Calculated properties

When O-site vacancy in amorphous quaternary In–Ga–Zn–O, In:Ga:Zn = 1:3:2 (mean over samples, E$_F$ = E$_{CBM}$, vs. ½O$_2$) is calculated with HSE06 (relaxed in HSE06) (remark: a learned potential made the glass; not checked against measurements), the formation energy at the most stable site (charge +2) is 2.84 eV and the formation energy at the most stable site (charge 0) is 2.54 eV. When O-site vacancy in amorphous quaternary In–Ga–Zn–O, In:Ga:Zn = 10:1:1 (177-atom model no. 1, E$_F$ = E$_{CBM}$, chemical potential from ½O$_2$) is calculated with HISS (remark: a learned potential made the glass; not checked against measurements), the formation energy at the most stable site (charge +2) is 2.57 eV and the formation energy at the most stable site (charge 0) is 2.92 eV. We ran DD-PBE0 on hydrogen interstitial defect in a-In-Zn-O, In/Zn = 1/1 (162-atom model no. 5, E$_F$ = E$_{CBM}$, chemical potential from ½H$_2$) (remark: a learned potential made the glass; not checked against measurements) and found that its formation energy at the most stable site (charge +1) is -1.22 eV, its formation energy at the most stable site (charge -1, counting only the hydride at -1) is 0.41 eV and its formation energy at the most stable site (charge -1, as a hydroxyl beside two trapped electrons) is 0.10 eV. We ran DD-PBE0 on hydrogen interstitial in a-In$_2$O$_3$ (180-atom model no. 6, E$_F$ = E$_{CBM}$, chemical potential from ½H$_2$) (remark: a learned potential made the glass; not checked against measurements) and found that its formation energy at the most stable site (charge +1) is -1.37 eV and its formation energy at the most stable site (charge -1, counting only the hydride at -1) is 0.63 eV. When an O vacancy in amorphous InGaZnO4 (cooled at 3 K/ps) (168-atom sample no. 2, Fermi level at the conduction band minimum, against ½O2) is calculated with HSE06 (relaxed in HSE06) (remark: a learned potential made the glass; not checked against measurements), the formation energy at the most stable site (charge +2) is 2.34 eV and the formation energy at the most stable site (charge 0) is 2.80 eV. When hydrogen interstitial defect in a-In-Zn-O, In/Zn = 2/1 (168-atom model no. 7, E$_F$ = E$_{CBM}$, chemical potential from ½H$_2$) is calculated with HSE06 hybrid DFT (remark: a learned potential made the glass; not checked against measurements; includes a lasting rearrangement of the glass), the formation energy at the most stable site (charge -1, as a hydroxyl beside two trapped electrons) is 0.29 eV. We ran HISS on O-site vacancy in amorphous quaternary In–Ga–Zn–O, In:Ga:Zn = 3:1:2 (168-atom model no. 3, E$_F$ = E$_{CBM}$, chemical potential from ½O$_2$) (remark: a learned potential made the glass; not checked against measurements) and found that its formation energy at the most stable site (charge +2) is 2.88 eV and its formation energy at the most stable site (charge 0) is 2.80 eV. When hydrogen interstitial defect in a-In-Ga-O, In/Ga = 1/1 (180-atom model no. 7, E$_F$ = E$_{CBM}$, chemical potential from ½H$_2$) is calculated with HISS (remark: a learned potential made the glass; not checked against measurements; includes a lasting rearrangement of the glass), the formation energy at the most stable site (charge -1, as a hydroxyl beside two trapped electrons) is -0.26 eV. When O-site vacancy in amorphous quaternary In–Ga–Zn–O, In:Ga:Zn = 1:1:4 (156-atom model no. 2, E$_F$ = E$_{CBM}$, chemical potential from ½O$_2$) is calculated with HSE06 (relaxed in HSE06) (remark: a learned potential made the glass; not checked against measurements), the formation energy at the most stable site (charge 0) is 2.71 eV. We ran r2SCAN meta-GGA on O-site vacancy in amorphous quaternary In–Ga–Zn–O, In:Ga:Zn = 5:1:3 (168-atom model no. 4, E$_F$ = E$_{CBM}$, chemical potential from ½O$_2$) (remark: a learned potential made the glass; not checked against measurements; corrected for the glass's own relaxation) and found that its formation energy at the most stable site (charge +2) is 1.42 eV. When interstitial H in amorphous In-Ga-Zn-O with an In:Ga:Zn atomic ratio of 1:4:1 (174-atom model no. 5, E$_F$ = E$_{CBM}$, chemical potential from ½H$_2$) is calculated with HISS (remark: a learned potential made the glass; not checked against measurements), the formation energy at the most stable site (charge +1) is -0.65 eV, the formation energy at the most stable site (charge -1, counting only the hydride at -1) is 0.02 eV and the formation energy at the most stable site (charge -1, as a hydroxyl beside two trapped electrons) is 0.07 eV. We ran HSE06 (relaxed in HSE06) on interstitial H in amorphous In-Ga oxide (In:Ga = 1:5) (180-atom sample no. 1, Fermi level at the conduction band minimum, against ½H2) (remark: a learned potential made the glass; not checked against measurements) and found that its formation energy at the most stable site (charge +1) is -0.44 eV and its formation energy at the most stable site (charge -1, counting only the hydride at -1) is 0.49 eV. When interstitial H in amorphous In-Ga-Zn oxide (In:Ga:Zn = 1:2:1) (171-atom sample no. 6, Fermi level at the conduction band minimum, against ½H2) is calculated with HSE06 (relaxed in HSE06) (remark: a learned potential made the glass; not checked against measurements; includes a lasting rearrangement of the glass), the formation energy at the most stable site (charge -1, as a hydroxyl beside two trapped electrons) is 0.03 eV. When interstitial H in amorphous In-Ga-Zn-O with an In:Ga:Zn atomic ratio of 3:2:1 (174-atom model no. 8, E$_F$ = E$_{CBM}$, chemical potential from ½H$_2$) is calculated with r2SCAN meta-GGA (remark: a learned potential made the glass; not checked against measurements; the trap may ionise in a larger cell; includes a lasting rearrangement of the glass), the formation energy at the most stable site (charge -1, as a hydroxyl beside two trapped electrons) is 0.29 eV. We ran HISS on hydrogen interstitial defect in a-In-Ga-O, In/Ga = 1/2 (180-atom model no. 8, E$_F$ = E$_{CBM}$, chemical potential from ½H$_2$) (remark: a learned potential made the glass; not checked against measurements; includes a lasting rearrangement of the glass) and found that its formation energy at the most stable site (charge -1, as a hydroxyl beside two trapped electrons) is -0.30 eV. When hydrogen interstitial defect in a-Ga-Zn-O, Ga/Zn = 1/2 (156-atom model no. 6, E$_F$ = E$_{CBM}$, chemical potential from ½H$_2$) is calculated with HSE06 (relaxed in HSE06) (remark: a learned potential made the glass; not checked against measurements), the formation energy at the most stable site (charge +1) is -0.53 eV and the formation energy at the most stable site (charge -1, counting only the hydride at -1) is -0.19 eV. When interstitial H in amorphous In-Ga-Sn-O with an In:Ga:Sn atomic ratio of 4:1:1 (155-atom model no. 1, E$_F$ = E$_{CBM}$, chemical potential from ½H$_2$) is calculated with DD-PBE0 (remark: a learned potential made the glass; not checked against measurements), the formation energy at the most stable site (charge +1) is -1.17 eV, the formation energy at the most stable site (charge -1, counting only the hydride at -1) is 0.84 eV and the formation energy at the most stable site (charge -1, as a hydroxyl beside two trapped electrons) is -0.30 eV. We ran HISS on an O vacancy in amorphous In-Ga-Zn oxide (In:Ga:Zn = 2:1:3) (162-atom sample no. 5, Fermi level at the conduction band minimum, against ½O2) (remark: a learned potential made the glass; not checked against measurements) and found that its formation energy at the most stable site (charge +2) is 2.67 eV and its formation energy at the most stable site (charge 0) is 2.64 eV. We ran HSE06 hybrid DFT on hydrogen interstitial defect in a-Ga-Zn-O, Ga/Zn = 1/5 (150-atom model no. 6, E$_F$ = E$_{CBM}$, chemical potential from ½H$_2$) (remark: a learned potential made the glass; not checked against measurements; includes a lasting rearrangement of the glass) and found that its formation energy at the most stable site (charge -1, as a hydroxyl beside two trapped electrons) is 0.46 eV. We ran HISS on hydrogen interstitial in a-Ga$_2$O$_3$ (180-atom model no. 3, E$_F$ = E$_{CBM}$, chemical potential from ½H$_2$) (remark: a learned potential made the glass; not checked against measurements; includes a lasting rearrangement of the glass) and found that its formation energy at the most stable site (charge -1, as a hydroxyl beside two trapped electrons) is -0.27 eV. When interstitial H in amorphous Ga-Zn oxide (Ga:Zn = 1:1) (162-atom sample no. 6, Fermi level at the conduction band minimum, against ½H2) is calculated with DD-PBE0 (remark: a learned potential made the glass; not checked against measurements; includes a lasting rearrangement of the glass), the formation energy at the most stable site (charge -1, as a hydroxyl beside two trapped electrons) is -0.28 eV. When O-site vacancy in 5:1 In:Zn amorphous oxide (cation atomic ratio) (174-atom model no. 6, E$_F$ = E$_{CBM}$, chemical potential from ½O$_2$) is calculated with HSE06 (relaxed in HSE06) (remark: a learned potential made the glass; not checked against measurements), the formation energy at the most stable site (charge +2) is 1.33 eV and the formation energy at the most stable site (charge 0) is 2.80 eV. When interstitial H in amorphous In-Ga-Zn-O with an In:Ga:Zn atomic ratio of 1:1:2 (162-atom model no. 6, E$_F$ = E$_{CBM}$, chemical potential from ½H$_2$) is calculated with HSE06 (relaxed in HSE06) (remark: a learned potential made the glass; not checked against measurements; includes a lasting rearrangement of the glass), the formation energy at the most stable site (charge -1, as a hydroxyl beside two trapped electrons) is -0.03 eV. When interstitial H in amorphous In-Ga-Zn-O with an In:Ga:Zn atomic ratio of 2:1:2 (161-atom model no. 4, E$_F$ = E$_{CBM}$, chemical potential from ½H$_2$) is calculated with r2SCAN meta-GGA (remark: a learned potential made the glass; not checked against measurements; includes a lasting rearrangement of the glass), the formation energy at the most stable site (charge -1, as a hydroxyl beside two trapped electrons) is 0.31 eV.